{"formula": "Sc2Ge2SeS4", "sg": "P-3m1, #164", "xc": "HSE06", "computed energy gap [eV]": 1.4}
{"formula": "LiSc3Se4", "sg": "R-3m", "xc": "HSE06", "computed energy gap [eV]": 0.0}
{"formula": "Co3CuO7", "sg": "P-1, #2", "xc": "r2SCAN", "computed energy gap [eV]": 0.0}
{"formula": "Mg3N", "sg": "R-3c, #167", "xc": "PBEsol", "computed energy gap [eV]": 0.0}
{"formula": "Bi4Se3", "sg": "R-3m, #166", "xc": "HSE06+D3", "computed energy gap [eV]": 0.0}
{"formula": "lead molybdate", "sg": "I4_1/amd, #141", "xc": "r2SCAN", "computed energy gap [eV]": 3.2}
{"formula": "VLi2HO2", "sg": "P-3m1, #164", "xc": "HSE06", "computed energy gap [eV]": 2.5}
{"formula": "Si3P4", "sg": "C2/m, #12", "xc": "HSE06", "computed energy gap [eV]": 1.3}
{"formula": "Tc5OsN3", "sg": "R3m, #160", "xc": "HSE06", "computed energy gap [eV]": 0.0}
{"formula": "LaTaO4", "sg": "C2/c", "xc": "HSEsol", "computed energy gap [eV]": 5.6}
{"formula": "ilmenite-type LiTaO3", "sg": "R-3", "xc": "PBE0", "computed energy gap [eV]": 6.9, "experimental value": "LiTaO3 (R3c): band gap = 4.7 eV"}
{"formula": "H-type La2Si2O7", "sg": "P-1", "xc": "r2SCAN0", "computed energy gap [eV]": 8.0}
{"formula": "ZrRaS3", "sg": "Pnma, #62", "xc": "HSE06", "computed energy gap [eV]": 1.6}
{"formula": "In4Te2S", "sg": "P2/m, #10", "xc": "HSE06", "computed energy gap [eV]": 0.4}
{"formula": "In3TlS3", "sg": "Pnnm, #58", "xc": "r2SCAN+rVV10", "computed energy gap [eV]": 1.1}
{"formula": "CaSrNaGeN3", "sg": "C2/m, #12", "xc": "r2SCANh", "computed energy gap [eV]": 3.0}
{"formula": "HfFeTe", "sg": "F-43m, #216", "xc": "HSE06", "computed energy gap [eV]": 1.8}
{"formula": "Be3ZnSe4", "sg": "P6_3mc, #186", "xc": "HSE06", "computed energy gap [eV]": 3.7}
{"formula": "DyMg2S3", "sg": "P-3m1", "xc": "r2SCAN+rVV10", "remark": "4f levels left out", "computed energy gap [eV]": 0.0}
{"formula": "PbGe2I6", "sg": "R-3, #148", "xc": "HSE06", "computed energy gap [eV]": 2.7}
{"formula": "CuSbTeSe", "sg": "P2_1/m, #11", "xc": "HSE06", "computed energy gap [eV]": 0.9}
{"formula": "MoCsBr4", "sg": "R3m, #160", "xc": "HSE06", "computed energy gap [eV]": 2.8}
{"formula": "Hf2(CN2)N2", "sg": "P-3m1", "xc": "HSE06", "computed energy gap [eV]": 3.5}
{"formula": "Ba4YBi2NbO12", "sg": "P2/m", "xc": "r2SCAN", "computed energy gap [eV]": 1.1}